Computed values

With DFT (r2SCAN), we obtain for Mn1 Ta3 (Immm) an interband ε2 (3 eV) of 19 and an interband ε2 (5 eV) of 14.
With hybrid DFT (HSE06), we obtain for C6H10NNaO9S (P-1) a calculated band gap of 3.35 eV.
Calculations on Cl18 H1 Li6 Zr6 (P1) with DFT (r2SCAN) yield an elastic constant (C11) of 60.6 GPa, an elastic constant (C12) of 13.9 GPa, an elastic constant (C13) of 13.4 GPa, an elastic constant (C22) of 38.4 GPa, an elastic constant (C23) of 14.2 GPa and an elastic constant (C33) of 38.3 GPa.
With DFT (r2SCAN), we obtain for In2 Pd1 Y5 (Pbam) an electrons per atom (filled shells, In 5p) of 2.6 and a band centre from the Fermi level (filled shells, In 5p) of -1.58 eV.
Calculations on NiSO4 (Pmn21) with r2SCAN+U yield a quadrupole coupling size (S) of 5.05 MHz and a highest NQR line (S) of 2.53 MHz.
With r2SCAN+U, we obtain for Mn1 Ni1 O8 P2 (P2_1/m) an elastic constant (C11) of 171 GPa, an elastic constant (C12) of 24.0 GPa, an elastic constant (C13) of 58.5 GPa, an elastic constant (C22) of 175 GPa, an elastic constant (C23) of 27.8 GPa and an elastic constant (C33) of 191 GPa.
With DFT (r2SCAN), we obtain for In1 N2 S1 Ti4 (P-6m2) a field gradient Vzz (In) of -23.9 ×10²¹ V/m², a field gradient's asymmetry (In) of 0.00, a quadrupole coupling size (In) of 446 MHz, a highest NQR line (In) of 74.4 MHz, a field gradient Vzz (N) of 0.05 ×10²¹ V/m² and a field gradient's asymmetry (N) of 0.00.
Calculations on VWMo (Amm2) with DFT (r2SCAN) yield an interband ε2 (0.5 eV) of 79, an interband ε2 (0.75 eV) of 49, an interband ε2 (1 eV) of 40, an interband ε2 (1.25 eV) of 38, an interband ε2 (1.5 eV) of 32 and an interband ε2 (2 eV) of 26.
With DFT (r2SCAN), we obtain for Ba1 P3 Pt3 (Pm-3n) a states at the Fermi level per eV per atom of its element (Ba 5d) of 0.36, a states at the Fermi level per eV per atom of its element (Pt 5d) of 0.50 and a states at the Fermi level per eV per atom of its element (P 3p) of 0.57.
With r2SCAN+rVV10, we obtain for B1 H1 Hg1 S1 (R3m) an electrons per atom (filled shells, Hg 5d) of 10, a band centre from the valence band top (filled shells, Hg 5d) of -6.89 eV, an electrons per atom (filled shells, B 2p) of 2.2, a band centre from the valence band top (filled shells, B 2p) of -7.18 eV, an electrons per atom (filled shells, H 1s) of 0.9 and a band centre from the valence band top (filled shells, H 1s) of -6.74 eV.
With hybrid DFT (HSE06), we obtain for Cl6 Mg1 Na1 Tm1 (P-31c) (remark: 4f levels left out) a calculated least direct gap of 6.78 eV.
With r2SCAN+rVV10, we obtain for La2MgZnTe5 (Cmc21) a mean electron mass of 0.98 electron masses.
Calculations on Sc2AuSn (I4/mmm) with DFT (r2SCAN) yield an energy of formation of -0.71 eV per atom.
With DFT (r2SCAN), we obtain for As1 Pd3 Sb2 Sr2 (Immm) an interband ε2 (3 eV) of 9.4 and an interband ε2 (5 eV) of 5.9.
Calculations on Ga5 H15 Rb8 (Fd-3) with hybrid DFT (HSE06) yield a calculated least direct gap of 3.68 eV and a calculated band gap with spin-orbit coupling of 3.66 eV.
Calculations on Cl2 Gd1 H1 (P6_3/mmc) with r2SCAN+rVV10 yield a band centre from the valence band top (filled shells, Cl 3p) of -2.24 eV.